At the rev-vdW-DF2 level, CH2C(O)CHC(C)O adsorbed on Mo(111) shows a minimum adsorbate–surface C–Mo distance of 2.10 Å, a minimum adsorbate–surface O–Mo distance of 1.95 Å, a longest C-C bond length in the adsorbate of 1.49 Å and a longest C–O bond in the adsorbed species of 1.38 Å.